Simulation summary

compound & system & theory & remark & result \\
\hline
monoclinic ZrO$_{2}$ & interstitial ruthenium (Ru$_\text{i}$) diffusion, path: the lowest for long-range travel within one plane, charge +1 & GGA-PBEsol & a rival form or path lies close; not checked against measurements & migration volume ΔV$_{m}$ = ∂E$_{m}$/∂P -1.1 Å3 \\
OH-terminated amorphous SiO$_{2}$ (4.1 OH/nm²) & reaction O-H* + AlMe2(OiPr) → O-AlMe(OiPr)* + CH4 (first ligand exchange), cell cross-section 1.45 nm² parallel to the surface & ωB97M-V//r²SCAN+rVV10 & not checked against measurements; one patch of a glass that a learned potential made; the reference surface relaxed to a lower form & ΔE$_{ads}$ before reaction (negative if bound) -1.75 eV; net reaction energy including product desorption, from separated reactants to separated products -3.08 eV; energy change from separated reactants to products still adsorbed on the surface -2.35 eV \\